Calculated properties

According to LDA+U, monoclinic NaVPO$_5$ (space group C2/c, monoclinic) (spin-restricted) (remark: doubtful: it includes the strain energy of another functional's geometry) has a ΔE with respect to the FM-initialized state of 931.9 meV per V atom.
At the DFT (PBEsol) level, trigonal W$_2$V$_2$Se$_3$Te$_5$ (space group P3m1, trigonal) (spins antiparallel between neighbouring (0001) planes) (remark: doubtful: it includes the strain energy of another functional's geometry) shows a ΔE with respect to the FM-initialized state of 0.02 meV per V atom.
According to DFT (PBEsol), HfVS4 (space group P-6m2) (no spin) (remark: doubtful: it includes the strain energy of another functional's geometry) has a ΔE with respect to the FM-initialized state of 31.35 meV per V atom.
According to DFT-LDA, monoclinic V$_2$TaNbO$_8$ (space group Pm, monoclinic) (spins antiparallel between neighbouring (010) planes) (remark: doubtful) has a ΔE with respect to the FM-initialized state of 114.4 meV per V atom.
At the r2SCAN meta-GGA level, monoclinic WVO$_4$ (space group P2$_1$/c, monoclinic) (spins antiparallel between neighbouring (001) planes) (remark: doubtful: it includes the strain energy of another functional's geometry) shows a ΔE with respect to the FM-initialized state of 116.1 meV per V atom.
According to PBE+D3(BJ), tetragonal PbVO$_3$ (space group P4mm, tetragonal) (spins antiparallel between neighbouring (001) planes) (remark: doubtful) has a ΔE with respect to the FM-initialized state of 11.88 meV per V atom.
At the DFT-LDA level, monoclinic VNbO$_4$ (space group P2$_1$, monoclinic) (spin-restricted) (remark: doubtful: it includes the strain energy of another functional's geometry) shows a ΔE with respect to the FM-initialized state of 109.9 meV per V atom.
According to DFT-LDA, tetragonal ScVZn$_2$ (space group P4/mmm, tetragonal) (spins antiparallel between neighbouring (110) planes) (remark: doubtful: it includes the strain energy of another functional's geometry) has a ΔE with respect to the FM-initialized state of -14.68 meV per V atom.
According to optB88-vdW, Hf3VCN3 (space group Amm2) (no spin) (remark: doubtful: it includes the strain energy of another functional's geometry) has a ΔE with respect to the FM-initialized state of 38.34 meV per V atom.
At the PW91 level, tetragonal SrV$_2$C$_2$ (space group P4mm, tetragonal) (spin-restricted) (remark: doubtful: it includes the strain energy of another functional's geometry) shows a ΔE with respect to the FM-initialized state of 1.42 meV per V atom.
According to WC, InVSe4 (space group P21/c) (no spin) (remark: doubtful: it includes the strain energy of another functional's geometry) has a ΔE with respect to the FM-initialized state of 107.5 meV per V atom.
At the PBE+D3(BJ) level, SbVS4 (space group P-6m2) (no spin) shows a ΔE with respect to the FM-initialized state of 38.34 meV per V atom.